1. Mn3C4 (Immm): PBEsol DOS within ~0.2 eV of EF 0.680 states/eV per atom, spin polarization near the Fermi level 11.99 %